Calculations on CoIrSi2 (Pmn21) with GGA-PBEsol yield a mean distance from Co to its 6 nearest neighbours of 2.378 Å.
Calculations on GdCo₃Ni₂ (Cmmm) with GGA-PBEsol (remark: not the ground state) yield a mean distance from Co to its 6 nearest neighbours of 2.388 Å.